Simulation summary

* amorphous Si3N4 surface with 4.3 F/nm² and 4.3 NH/nm², etch step (*N)2(*NH)SiF + H2O(g) → (*N)(*NH)SiF(OH) + *NH (H2O breaking the Si-N back bond (to *N)), at the Si atom initially bonded to one F (1.59 Å) and three N (1.69, 1.80, 1.84 Å), 1.84 Å bond cleaved, 1.16 nm² surface cell: r²SCAN+rVV10 (remark: one patch of a glass that a learned potential made; one site of one small amorphous model; the surface is metastable, as it has a lower form) Hirshfeld charge at the saddle point on the Si atom taking part in the reaction 0.55 e, Hirshfeld charge at the saddle point on the O atom taking part in the reaction -0.12 e, Hirshfeld charge at the saddle point on the H atom taking part in the reaction 0.15 e